formula; system; method; remark; segregation energy from its most stable site in bulk Ru (negative if bound) [eV]
interstitial H at the asymmetric 70° grain boundary (10 -6 -4 1)/(8 -6 -2 -9) in hcp Ru; site ranked 14 of 112 from the most stable by a learned potential, 0.99 solute atoms per nm²; GGA-PBEsol; not checked against measurements; -0.27